Computed values

[GW (G0W0@PBE)] sodium copper oxide NaCu3O2 (space group R-3m), at 10 gigapascals: calculated lowest direct bandgap = 2.579 eV